Calculated properties

pristine Ru(0001), H2 adsorbed on a full inhibitor layer of butyltrihydroxysilane (bound by Si(nBu)(OH)3 → SiC4H11O3* + ½ H2; 5.1 per nm²), 1.57 nm² supercell; r²SCAN+rVV10; shortest H–Ru distance between the molecule and the surface (H in the molecule, Ru in the surface) 1.72 angstrom; adsorption-induced strain of the molecule's most stretched H–H bond 19 %; total Bader charge of the adsorbed molecule -0.03 e